Simulation summary

| crystal | case | theory | remark | energy of removal at the most favourable site found, using surface ligands where any are needed [eV] |
|---|---|---|---|---|
| HF-covered Si(111):H (one H atop each top-layer Si atom, 5.2 adsorbed HF per nm²) | removal of one surface atom as SiF4(g), A = 1.15 nm² per surface cell | RPBE//r2SCAN+rVV10 | not checked against measurements; a rebuilt layer, which a real surface needn't reach; an upper bound | -0.34 |